According to PBEsol on r2SCAN geometries, an additional tin atom in an amorphous SiBCN matrix containing 8% hydrogen (charge q = +2, E$_{F}$ − E$_{VBM}$ = E$_{g}$/2, mean of the per-cell minimum-energy sites) (remark: not checked against measurements; the glass is a bond-switching model; the guest binds to a flaw of the glass in some cells; the glass settled further in some cells) has an insertion energy relative to bulk Sn of 1.48 eV and a solution energy relative to an isolated Sn atom of -2.09 eV.